- BaP3Rh5 in No. 63: r2SCAN electron occupation of the 5p subshell per barium atom 6.0, mean energy of the filled barium 5p states measured from the Fermi level -13.08 eV, electron occupation of the 4d subshell per rhodium atom 8.3, mean energy of the filled rhodium 4d states measured from the Fermi level -2.88 eV, electron occupation of the 3p subshell per phosphorus atom 3.5, mean energy of the filled phosphorus 3p states measured from the Fermi level -4.73 eV
- CrLaN4Zr2 in No. 63: r2SCAN electron occupation of the 5d subshell per lanthanum atom 1.6, mean energy of the filled lanthanum 5d states measured from the Fermi level -3.92 eV, electron occupation of the 4f subshell per lanthanum atom 0.3, mean energy of the filled lanthanum 4f states measured from the Fermi level -2.58 eV, electron occupation of the 3d subshell per chromium atom 4.5, mean energy of the filled chromium 3d states measured from the Fermi level -3.31 eV
- PTeSe3 in P21/c: r2SCAN+rVV10 electron occupation of the 3p subshell per phosphorus atom 3.0, electron occupation of the 5s subshell per tellurium atom 1.9, centre of gravity of the occupied Te 5s states with respect to the top of the valence band -10.96 eV, electron occupation of the 5p subshell per tellurium atom 3.8, centre of gravity of the occupied Te 5p states with respect to the top of the valence band -2.84 eV, electron occupation of the 4p subshell per selenium atom 4.3
- RbPuSnS3 in P21/m: r2SCAN+rVV10 electron occupation of the 4p subshell per rubidium atom 6.0, centre of gravity of the occupied Rb 4p states with respect to the top of the valence band -11.73 eV, electron occupation of the 6d subshell per plutonium atom 2.0, electron occupation of the 5f subshell per plutonium atom 5.3, centre of gravity of the occupied Pu 5f states with respect to the top of the valence band -0.65 eV, electron occupation of the 5s subshell per tin atom 1.6
- Pt12Sb3Zn in No. 123: r2SCAN electron occupation of the 5p subshell per antimony atom 3.0, mean energy of the filled antimony 5p states measured from the Fermi level -6.22 eV
- ordered Sc2CuGa0.5Al0.5 in No. 166: r2SCAN electron occupation of the 3d subshell per scandium atom 1.9, mean energy of the filled scandium 3d states measured from the Fermi level -1.84 eV, electron occupation of the 3d subshell per copper atom 9.7, mean energy of the filled copper 3d states measured from the Fermi level -3.18 eV, electron occupation of the 4s subshell per gallium atom 1.3, mean energy of the filled gallium 4s states measured from the Fermi level -6.58 eV
- IrSbSc in No. 62: r2SCAN electron occupation of the 3d subshell per scandium atom 1.9, mean energy of the filled scandium 3d states measured from the Fermi level -2.19 eV, electron occupation of the 5d subshell per iridium atom 8.3, mean energy of the filled iridium 5d states measured from the Fermi level -2.92 eV, electron occupation of the 5s subshell per antimony atom 1.5, mean energy of the filled antimony 5s states measured from the Fermi level -10.67 eV
- AsAuSe in No. 14: r2SCAN+rVV10 electron occupation of the 5d subshell per gold atom 9.4, centre of gravity of the occupied Au 5d states with respect to the top of the valence band -4.51 eV, electron occupation of the 4s subshell per arsenic atom 1.8, centre of gravity of the occupied As 4s states with respect to the top of the valence band -10.37 eV, electron occupation of the 4p subshell per arsenic atom 3.3, centre of gravity of the occupied As 4p states with respect to the top of the valence band -3.17 eV
- LaCu2Sb2O4S2 in I4/mmm: r2SCAN+rVV10 electron occupation of the 5s subshell per antimony atom 1.7, mean energy of the filled antimony 5s states measured from the Fermi level -7.64 eV, electron occupation of the 5p subshell per antimony atom 1.5, mean energy of the filled antimony 5p states measured from the Fermi level -5.08 eV, electron occupation of the 2p subshell per oxygen atom 4.9, mean energy of the filled oxygen 2p states measured from the Fermi level -4.30 eV
- Er2Ni2Pb in Cmmm: r2SCAN electron occupation of the 5d subshell per erbium atom 2.2, mean energy of the filled erbium 5d states measured from the Fermi level -2.45 eV, electron occupation of the 3d subshell per nickel atom 8.9, mean energy of the filled nickel 3d states measured from the Fermi level -1.96 eV, electron occupation of the 6s subshell per lead atom 1.5, mean energy of the filled lead 6s states measured from the Fermi level -9.07 eV
- MnNi9Sn2 in No. 123: r2SCAN electron occupation of the 5p subshell per tin atom 3.0, mean energy of the filled tin 5p states measured from the Fermi level -4.59 eV
- Al11LaMgO19 in No. 186: r2SCAN electron occupation of the 2p subshell per oxygen atom 5.2, centre of gravity of the occupied O 2p states with respect to the top of the valence band -2.48 eV
- H5K3Mn in No. 140: r2SCAN electron occupation of the 3p subshell per potassium atom 6.0, centre of gravity of the occupied K 3p states with respect to the top of the valence band -13.18 eV, electron occupation of the 3d subshell per manganese atom 5.3, centre of gravity of the occupied Mn 3d states with respect to the top of the valence band -2.12 eV, electron occupation of the 1s subshell per hydrogen atom 1.5, centre of gravity of the occupied H 1s states with respect to the top of the valence band -1.59 eV
- Ag2Br8CsRe in No. 2: r2SCAN+rVV10 electron occupation of the 4p subshell per bromine atom 5.4, mean energy of the filled bromine 4p states measured from the Fermi level -2.54 eV
- SrScPt2Cu in I-4m2: r2SCAN electron occupation of the 3d subshell per scandium atom 1.8, mean energy of the filled scandium 3d states measured from the Fermi level -2.88 eV, electron occupation of the 5d subshell per platinum atom 9.2, mean energy of the filled platinum 5d states measured from the Fermi level -3.47 eV, electron occupation of the 3d subshell per copper atom 9.8, mean energy of the filled copper 3d states measured from the Fermi level -2.64 eV
- BaPdSi2Sn in No. 107: r2SCAN electron occupation of the 5p subshell per barium atom 5.9, mean energy of the filled barium 5p states measured from the Fermi level -13.47 eV, electron occupation of the 4d subshell per palladium atom 9.3, mean energy of the filled palladium 4d states measured from the Fermi level -3.72 eV, electron occupation of the 5s subshell per tin atom 1.5, mean energy of the filled tin 5s states measured from the Fermi level -7.37 eV